compound & system & method & remark & result \\
\hline
gaseous In(iPr-fmd)2 & name: bis(N,N'-diisopropylformamidinato)indium & ωB97M-V//ωB97X-D3(BJ) & - & change in the cation's energy on relaxing from the neutral's geometry -1.43 eV; change in the anion's energy on relaxing from the neutral's geometry (the anion is rearranged) -0.96 eV \\
CH3CH(CH3)NCH(a) → CH3C(CH3)NCH(a) + H(a) on NiSi(111)-Ni/Si & - & optB88-vdW//rev-vdW-DF2 & not checked against measurements & reaction energy (each species adsorbed separately) -0.07 eV \\
Br in place of one N atom 2.1 Å below the TiN(100) surface & - & rev-vdW-DF2 & run without spin, though it may be magnetic & height of Br above the clean surface's top atoms -1.88 Å; displacement of Br from the lattice site 0.26 Å; distance from Br to the nearest Ti 2.37 Å; Bader charge of Br -0.72 e; largest displacement of a host atom 0.70 Å \\
surface reaction ZnI(ads) + H(ads) → Zn(ads) + HI(ads) on Cu(111) & - & harmonic transition-state theory on optB88-vdW//rev-vdW-DF2 & the same calculation in rev-vdW-DF2 missed its lab check on barriers; only an estimate, as no saddle converged & log10 of the backward rate constant in s⁻¹ (300 °C, per site at unit coverages) 12.6 \\
amorphous 4:2:3 indium-gallium-zinc oxide & In atom (bonded to 5 O; 3.57 Å from the defect) at an O vacancy (charge 0; the missing O was bonded to 2 In and 1 Ga; nearest metals Ga at 1.4 Å, In at 1.8 Å, In at 2.3 Å, Zn at 2.7 Å and Zn at 3.4 Å) & LAK on r2SCAN geometries & such values missed their lab check, which had only other elements; a learned potential made the glass; the sign means little, as η is near 1 & quadrupole coupling C_Q of ¹¹⁵In -163 MHz \\
gaseous Nb(NtBu)(NEt2)3 & name: (tert-butylimido)tris(diethylamido)niobium (TBTDEN) & ωB97M-V//ωB97X-D3(BJ) & - & change in the cation's energy on relaxing from the neutral's geometry -0.50 eV \\
InMe3 adsorbed on chlorinated monoclinic HfO2(-111), with 2.3 terminal Cl and 6.9 bridging Cl per nm² & coverage 0.76 × 10¹⁴ cm⁻², molecular state & r2SCAN+rVV10 & at best metastable, as a reacted form is lower in r2SCAN+rVV10 & deformation energy of the surface 0.02 eV; deformation energy of the adsorbate 0.02 eV; interaction energy of the deformed adsorbate and surface -0.62 eV; nonlocal dispersion term of the adsorption energy -0.31 eV \\
gaseous Ru(SiH2Cl)(C6H6)Cl & - & ωB97X-D3(BJ) & - & dipole moment 6.55 D \\
β-Si3N4(0001) (6.0 NH2/nm², 6.0 NH/nm²) & F atom (in F5Mo; bonded to Mo; F-Mo 1.91 Å) of the adsorbed product of the step N-H* + MoF6 → N-MoF5* + HF, adsorbed at a surface density of 0.67 × 10¹⁴ per cm² & r2SCAN+rVV10 & the product may have lower forms & height above the adsorbate-free surface's top heavy atom 3.6 Å \\
gas-phase ion-pair dissociation e⁻ + SbHBr → SbH⁺ + Br⁻ + e⁻ & - & CCSD(T)//ωB97X-D3(BJ) & not checked against measurements & thermochemical threshold energy at 0 K 7.89 eV \\
clean tantalum (110) surface & ordered monolayer of the carboxylic acid C13H26O2 (R-COOH → RCOO* + ½ H2, R = dodecyl), coverage 5.21 molecules nm⁻², 2 per surface cell & rev-vdW-DF2 & this kind of calculation missed its lab check; such changes were mostly too negative; a carboxylate has bent over, and binds through its carbon too & change in work function on coating -1.78 eV \\
Ti adatom on free-standing monolayer 2H-MoSe2 & - & r2SCAN+rVV10 & - & most stable charge with Fermi level in mid gap 0.00 e \\
otherwise H-covered Si(001)-2×1 & band of the Ge-Si stretch of SiH3 bonded to Ge (one mode per cell) at the reacting site after the step SiH4(g) → SiH3* + H* (at the two atoms of one dimer (bare Ge and bare Ge)), 2.4 nm² cell & rev-vdW-DF2 & not checked against measurements; the product may have lower forms & infrared intensity (per cell, field normal to the surface) 0.0 km/mol \\
the intermediate in the aqueous cleavage of the Si-C bond of Si(OH)3-C(SiH3)3 (a cluster model of SiC or SiCO) by acid hydrolysis with H3O⁺ & 3 further explicit waters, etchant at 1 mol/L, associative path; at this point: adduct & B3LYP-D4/C-PCM & a structure keeps a stray imaginary mode & Si-C distance (bond to the leaving group) 1.888 Å \\
gaseous N,N'-diisopropyl-N'',N''-dimethylguanidine (Hguan) & N atom (bonded to 2 C), gas phase, single molecule & RPBE ΔSCF on r2SCAN+rVV10 geometries & - & core-level N 1s binding energy (from the vacuum level, calibrated to one measured line) 402.56 eV; core-level N 1s binding-energy shift (relative to N bonded to 3 H in gaseous NH3) -2.96 eV \\
amorphous 2:1:3 indium-gallium-zinc oxide & Ga atom (neighbours O at 1.84, 1.86 and 1.86 Å; nearest metal Zn at 3.02 Å; 1.82 Å from the defect) with the most spin in its sphere at an O vacancy (charge +1; the missing O was bonded to 1 In, 1 Ga and 2 Zn; nearest metals Ga at 1.8 Å, Zn at 2.2 Å, Zn at 2.3 Å, In at 2.5 Å and Zn at 3.5 Å) & LAK on r2SCAN geometries & a learned potential made the glass; this form is never the stable one in HSE06 & net s spin on the atom (in its PAW sphere) 0.077 electrons; net p spin on the atom (in its PAW sphere) 0.094 electrons; net d spin on the atom (in its PAW sphere) 0.005 electrons \\